Simulation summary

compound	case	method	remark	(+1/-1) defect level below the bottom of the conduction band [eV]
F on O's site in amorphous InGaZnO4 (cooled at 3 K/ps)	at an O site originally bonded to Ga at 1.88 Å, Zn at 2.02 Å, Zn at 2.10 Å, In at 2.29 Å	DD-PBE0	a learned potential made the glass; not checked against measurements; one site in one model; the ion has left its site, so it's more like an interstitial near a neutral vacancy	-0.36